Simulation summary

- Mo_Al near the a-Al2O3/monolayer MoS2 interface, at a depth of 2.0 Å in amorphous Al2O3 from interface 1, 4-fold coordinated by O: HSE06+D3(BJ) (remark: one site in one model; shallow levels aren't counted; includes a wider rearrangement of the stack; the defect moves or rebonds away from this site) most stable charge state for E_F at the valence band maximum of monolayer MoS2 3 e, net charge of the most stable defect state when the Fermi level is aligned with the CBM of the MoS2 monolayer 1 e